Computed values

With DFT (PBEsol), we obtain for TiCuGa2 in C2/m a calculated band gap of 0.0 eV. With r2SCAN meta-GGA, we obtain for Li2SnO3 in Cmmm a calculated band gap of 3.0 eV. Calculations on Zr2N2O in I4/mmm with r2SCAN0 yield a calculated band gap of 3.8 eV. Calculations on Mg3CuZn2 in P4/mmm with r2SCAN meta-GGA yield a calculated band gap of 0.0 eV. With DFT (PBEsol), we obtain for TiMo4 in R-3m (on the lattice of CrMo4) a calculated band gap of 0.0 eV. Calculations on Al3PO7 in R3m with DFT-LDA yield a calculated band gap of 5.5 eV. Calculations on BaLa2Zn2 in Cmmm with WC yield a calculated band gap of 0.0 eV. With DFT (PBEsol), we obtain for Sc2O in P-3m1 a calculated band gap of 0.0 eV. With PBEsol+SOC, we obtain for HfCu3S4 in P-43m (at the lattice parameters of HfAg3S4) a calculated band gap of 0.0 eV. With GW (G0W0 from PBEsol), we obtain for RbGe in P-62m a calculated band gap of 2.2 eV. Calculations on FrCs2I3F6 in C2/m with DD-RSH-CAM yield a calculated band gap of 6.2 eV. Calculations on In2Ga2As3Sb in P3m1 (uniaxial [1-100] strain of -0.8%) with r2SCAN meta-GGA yield a calculated band gap of 0.0 eV.